DFT results

| crystal | symmetry | case | functional | integrated spin density summed over all As sites [electrons] | integrated spin density summed over all Be sites [electrons] | integrated spin density summed over all Ga sites [electrons] |
|---|---|---|---|---|---|---|
| zinc-blende GaAs | F-43m | As on Ga's site next to Be on Ga's site, charge 0, spin 1/2, about Cs symmetry | PBEsol on HSE06 geometries | 0.81 | 0.01 | 0.18 |